Calculated properties

ScPdNiGa [F-43m, #216], neutral Ni_Pd, periodic cell with 32 atoms
functional: r2SCAN
D(E) averaged from about 0.4 eV below to about 0.4 eV above EF: 0.580 states/eV per atom

La2YB6 [R-3m, #166]
functional: RPA@r²SCAN
remark: doubtful: it includes the strain energy of another functional's geometry
formation energy referenced to the P6/mmm phases of YB2 and LaB2: 35.04 meV/atom

YIn2N3 [Immm, #71]
functional: PBEsol
Hill-averaged shear modulus GH: 96.24 GPa
Young's modulus (Voigt–Reuss–Hill average): 243.3 GPa
ν_VRH: 0.264
polycrystalline longitudinal sound velocity: 6.295 km/s
transverse elastic wave velocity in the polycrystal: 3.563 km/s
elastic Debye temperature θD: 499.6 K

RhCo [P2/m, #10]
functional: PET-OMat-S (machine-learned potential)
cell volume per atom: 12.6 Å^3/atom